Computed values

compound & symmetry & system & theory & remark & result \\
\hline
AlN & - & C replacing N, charge +2, spin 1/2, about Cs symmetry, nucleus: N with 1 C at 1.59 Å and 3 Al at 1.81 to 2.01 Å, 1.59 Å from the atom with the most spin & r2SCAN on HSE06 geometries & this charge is never the stable one; the ground state is unsure & e²Qq/h (¹⁴N) 4.59 MHz; integrated spin magnetization in the atom's Voronoi volume 0.091 electrons \\
β-Si₃N₄ & P6₃/m & O-C pair (O_N–C_Si), charge 0, spin 1/2, on the N site with 3 Si at a mean 1.73 Å, about Cs symmetry, nucleus: N with 1 C at 1.44 Å and 2 Si at 1.77 Å, 1.44 Å from the atom with the most spin & HSE06 & the sign means little, as η is near 1 & e²Qq/h (¹⁴N) -3.00 MHz; quadrupolar asymmetry parameter ηQ 0.95 \\
Si₂N₂O & Cmc2₁ & H-B pair (Hᵢ–B_Si), charge -1, spin 1/2, about C1 symmetry, nucleus: N with 3 Si at 1.71 to 1.74 Å, 2.59 Å from the atom with the most spin & r2SCAN on HSE06 geometries & this charge is never the stable one & e²Qq/h (¹⁴N) -2.15 MHz; integrated spin magnetization in the atom's Voronoi volume 0.031 electrons \\
GaN & - & Ge replacing N, charge +2, spin 3/2, about C3v symmetry, nucleus: N with 4 Ga at 1.90 to 1.97 Å, 3.25 Å from the atom with the most spin, mean of 6 alike & r2SCAN on HSE06 geometries & - & e²Qq/h (¹⁴N) 0.44 MHz; integrated spin magnetization in the atom's Voronoi volume 0.087 electrons \\